Simulation summary

According to r2SCAN+rVV10, C9H5ClN2OS in P-1, triclinic has a Vzz(O) of 14.6 ×10²¹ V/m², a ηQ(O) of 0.39, a magnitude of e²qQ/h at the O site of 9.05 MHz, a highest nuclear quadrupole resonance frequency of oxygen of 2.64 MHz, a Vzz(S) of -25.2 ×10²¹ V/m² and a ηQ(S) of 0.73.